{"compound": "Be₃Ni₆Si", "space_group": "No. 123", "system": "ion: Ni, by: vacancy", "method": "the learned potential PET-MAD (on structures that it relaxed and DFT didn't)", "Ni vacancy migration barrier from a machine-learned potential [eV]": 0.86}